With EAM (force field), we obtain for rhombohedral Ta4W (No. 166) (-1.5% uniaxial deformation along [11-20]) an energy relative to the unstrained cell of 2.808 meV/atom and a uniaxial stress, positive in tension of -3.397 GPa.